Calculated properties

r2SCAN on HSE06 geometries run on 4H-silicon carbide, point defect Re_Si, 4H polytype, charge +2, spin 1/2, on the quasi-cubic site of Si, about C1 symmetry, nucleus: Si with 4 C at 1.87 to 1.92 Å, 3.17 Å from the atom with the most spin finished: ∫(ρ↑ − ρ↓) dV over the atom's Voronoi cell = 0.027 electrons
DFT-HSE06 run on ferroelectric orthorhombic hafnium dioxide, F_O-Ti_Hf, charge +2, spin 1/2, on the O site with 3 Hf at a mean 2.10 Å, about C1 symmetry, nucleus: Hf with 7 O at 2.02 to 2.33 Å, 2.33 Å from the atom with the most spin (remark: the electron may be partly the host's own) finished: ∫(ρ↑ − ρ↓) dV over the atom's Voronoi cell = -0.004 electrons, d-orbital spin population in the atom's PAW sphere = -0.004 electrons